DFT-LDA run on tetragonal Heusler Rh2FeSn finished: unit-cell parameter a = 4.032 Å, c-axis length = 6.980 Å [measured: a = 4.15, c = 6.912 Å (tetragonally distorted Heusler, 293 K)]